Computed values

With r²SCAN, we obtain for a (201)-oriented ordered Hf2IrPdSnSb0.5As0.5 surface (C2) a surface energy of 1.9 J/m².